{"formula": "Al(N(CH3)2)2Br adsorbed on Al-terminated D023-ZrAl3(110)", "xc": "rev-vdW-DF2", "shortest bond from adsorbate Al to surface Al [Å]": 2.81, "shortest bond from adsorbate Al to surface Zr [Å]": 2.95, "shortest bond from adsorbate N to surface Al [Å]": 2.02, "Al-Br bond length within the adsorbate [Å]": 2.38, "longest Al-N bond length within the adsorbate [Å]": 2.03, "longest C-N bond length within the adsorbate [Å]": 1.49}
{"formula": "Al(CH2CHCH2)(N(CH3)2)* on Al-terminated NiAl(100)", "xc": "rev-vdW-DF2", "shortest bond from adsorbate Al to surface Al [Å]": 2.68, "shortest bond from adsorbate Al to surface Ni [Å]": 2.94, "shortest bond from adsorbate C to surface Al [Å]": 2.03, "shortest bond from adsorbate N to surface Al [Å]": 2.00, "Al-C bond length within the adsorbate [Å]": 1.98, "longest C-C bond length within the adsorbate [Å]": 1.55}
{"formula": "Al(CH2CHCH2) adsorbed on Al-terminated Ni2Al3(10-11)", "xc": "rev-vdW-DF2", "shortest bond from adsorbate Al to surface Al [Å]": 2.60, "shortest bond from adsorbate C to surface Al [Å]": 2.04, "longest C-H bond length within the adsorbate [Å]": 1.11, "longest C-C bond length within the adsorbate [Å]": 1.54, "Al-C bond length within the adsorbate [Å]": 1.99}
{"formula": "AlH adsorbed on Al/Cu-terminated η2-CuAl(001) (axes b < c < a)", "xc": "rev-vdW-DF2", "shortest bond from adsorbate Al to surface Al [Å]": 2.60, "shortest bond from adsorbate Al to surface Cu [Å]": 2.73, "shortest bond from adsorbate H to surface Al [Å]": 1.76, "Al-H bond length within the adsorbate [Å]": 1.76}
{"formula": "AlH(CH3)2 adsorbed on Al-terminated RuAl(100) precovered with 1.9 PF3 per nm²", "case": "1.07 nm² cell", "xc": "rev-vdW-DF2", "remark": "it may split as it lands", "shortest bond from adsorbate Al to surface Al [Å]": 2.61, "shortest bond from adsorbate Al to surface Ru [Å]": 2.65, "shortest bond from adsorbate C to surface Al [Å]": 2.21, "shortest bond from adsorbate H to surface Al [Å]": 1.74, "longest Al-C bond length within the adsorbate [Å]": 2.13, "Al-H bond length within the adsorbate [Å]": 1.77}
{"formula": "AlH(CH3)2 adsorbed on Al-terminated Al3Ti(110) precovered with 3.6 N(CH3)2 per nm²", "case": "1.4 nm² cell", "xc": "rev-vdW-DF2", "remark": "the layer rearranges into a higher form than its reference, and a lower one may exist; an adsorbed state may be short-lived; it may split as it lands", "shortest bond from adsorbate Al to surface Al [Å]": 3.02, "shortest bond from adsorbate Al to surface Ti [Å]": 3.25, "shortest bond from adsorbate H to surface Ti [Å]": 1.86, "shortest bond from adsorbate H to surface Al [Å]": 2.02, "Al-C bond length within the adsorbate [Å]": 1.99, "Al-H bond length within the adsorbate [Å]": 1.79}